First-principles data

Q: What does HSE06+SOC give for CB electrons in strontium hafnium sulfide Sr2HfS4 (Pbam, no. 55)?
A: The highest power factor over relaxation time (with a coefficient of at least 100 microvolt per K, 300 K) is 6.5 ×10¹⁰ W/(m K² s).

Task: estimate the r2SCAN meta-GGA result for Nd2HfS5 (Pnma) (at 300 K).
Answer: lattice thermal conductivity 3.0 W/(m K), isotopically pure lattice thermal conductivity 3.0 W/(m K), lattice thermal conductivity in 100 nm grains 2.0 W/(m K), lattice thermal diffusivity 1.7 mm²/s, isochoric heat capacity 1.78 MJ/(m³ K) and heat capacity weighted anharmonic linewidth percent of frequency 1.9